DFT results

Compound  Functional  Adsorption energy of CO by HSE06 [eV]
chalcopyrite BeP2Sn(110)  the study of adsorption in HSE06 (starting from r²SCAN's structures)  -0.58